{"compound": "tetragonal ordered Al0.5In0.5N", "space_group": "P-4m2, no. 115", "method": "PET-OMat-S (machine-learned potential)", "Voigt–Reuss–Hill shear modulus [GPa]": 80.51, "modulus of elasticity (Hill average) [GPa]": 205.3, "maximum zone-centre phonon frequency ω_max of the modelled cell [cm-1]": 637.1, "mixing energy relative to InN and AlN in the F-43m structure [meV atom⁻¹]": 62.09, "Poisson's ratio (Hill)": 0.275, "isotropic aggregate VP [km s⁻¹]": 6.949}
{"compound": "monoclinic AlIn3P2As2", "space_group": "Pm, no. 6", "method": "DFT-PBEsol", "Voigt–Reuss–Hill shear modulus [GPa]": 32.14, "modulus of elasticity (Hill average) [GPa]": 82.81, "mixing energy relative to In2PAs and Al2PAs in the Pmn21 structure [meV atom⁻¹]": 5.283}
{"compound": "MnFeCo", "space_group": "I4mm", "method": "MACE-MPA-0 (machine-learned potential)", "Voigt–Reuss–Hill shear modulus [GPa]": 66.36, "modulus of elasticity (Hill average) [GPa]": 161.1, "C11 [GPa]": 214.1, "C12 [GPa]": -33.84, "C13 [GPa]": 93.12, "C33 [GPa]": 148.9}
{"compound": "orthorhombic ordered ZnS0.75Te0.25", "space_group": "Amm2, no. 38", "method": "Stillinger-Weber (force field)", "Voigt–Reuss–Hill shear modulus [GPa]": 35.08, "modulus of elasticity (Hill average) [GPa]": 92.96, "Poisson's ratio (Hill)": 0.325, "isotropic aggregate VP [km s⁻¹]": 5.462, "transverse sound velocity vt of the polycrystalline aggregate [km s⁻¹]": 2.782, "ΘD (elastic) [K]": 330.1}
{"compound": "tetragonal strontium zirconium trioxide (SrZrO3)", "space_group": "P4/mbm, no. 127", "method": "DFT-PBEsol", "Voigt–Reuss–Hill shear modulus [GPa]": 94.81, "modulus of elasticity (Hill average) [GPa]": 236.3, "C11 [GPa]": 242.8, "C12 [GPa]": 91.54, "C13 [GPa]": 96.87, "C33 [GPa]": 362.4, "observed": "SrZrO3 (perovskite, Pnma): Young's modulus = 170 GPa"}
{"compound": "trigonal cesium bismuth rhenium oxide CsBiRe2O8", "space_group": "P-3m1, no. 164", "method": "PET-MAD-S 1.6 (machine-learned potential)", "Voigt–Reuss–Hill shear modulus [GPa]": 5.72, "modulus of elasticity (Hill average) [GPa]": 15.51, "C11 [GPa]": 29.18, "C12 [GPa]": 19.88, "C13 [GPa]": 12.71, "C33 [GPa]": 19.25}
{"compound": "monoclinic nickel indium antimonide Ni3In2Sb2", "space_group": "Cm, no. 8", "method": "MACE-MPA-0 (machine-learned potential)", "Voigt–Reuss–Hill shear modulus [GPa]": 40.72, "modulus of elasticity (Hill average) [GPa]": 105.8}
{"compound": "orthorhombic SnGe2SiO8", "space_group": "Pmmm, no. 47", "method": "DFT-r2SCAN", "Voigt–Reuss–Hill shear modulus [GPa]": 141.8, "modulus of elasticity (Hill average) [GPa]": 360.4, "Poisson's ratio (Hill)": 0.270, "isotropic aggregate VP [km s⁻¹]": 8.671, "transverse sound velocity vt of the polycrystalline aggregate [km s⁻¹]": 4.864, "ΘD (elastic) [K]": 755.8}
{"compound": "monoclinic yttrium orthoniobate (YNbO4)", "space_group": "P2/c, no. 13", "method": "SevenNet-0+D3(BJ) (machine-learned potential)", "Voigt–Reuss–Hill shear modulus [GPa]": 59.89, "modulus of elasticity (Hill average) [GPa]": 157.9, "Poisson's ratio (Hill)": 0.318, "isotropic aggregate VP [km s⁻¹]": 6.403, "transverse sound velocity vt of the polycrystalline aggregate [km s⁻¹]": 3.305, "ΘD (elastic) [K]": 475.9}
{"compound": "monoclinic Cs4SnGeICl11", "space_group": "Cm, no. 8", "method": "PET-OMAD-S (machine-learned potential)", "Voigt–Reuss–Hill shear modulus [GPa]": 6.15, "modulus of elasticity (Hill average) [GPa]": 15.45, "maximum zone-centre phonon frequency ω_max of the modelled cell [cm-1]": 311.8, "mixing energy relative to Cs4SnGeCl12 and Cs4SnGeI12 in the R-3m structure [meV atom⁻¹]": 7.067, "Poisson's ratio (Hill)": 0.256, "isotropic aggregate VP [km s⁻¹]": 2.272}
{"compound": "monoclinic Pt-Pd-Au compound Pt12Pd2Au", "space_group": "C2/m, no. 12", "method": "EAM (force field)", "Voigt–Reuss–Hill shear modulus [GPa]": 56.84, "modulus of elasticity (Hill average) [GPa]": 159.0, "maximum zone-centre phonon frequency ω_max of the modelled cell [cm-1]": 179.0, "mixing energy relative to Pt4Pd and Pt4Au in the R-3m structure [meV atom⁻¹]": -2.677}
{"compound": "MgCd4HgS6", "space_group": "Cm", "method": "SevenNet-0 (machine-learned potential)", "Voigt–Reuss–Hill shear modulus [GPa]": 15.07, "modulus of elasticity (Hill average) [GPa]": 41.21, "maximum zone-centre phonon frequency ω_max of the modelled cell [cm-1]": 311.3, "Poisson's ratio (Hill)": 0.367, "isotropic aggregate VP [km s⁻¹]": 3.935, "transverse sound velocity vt of the polycrystalline aggregate [km s⁻¹]": 1.803}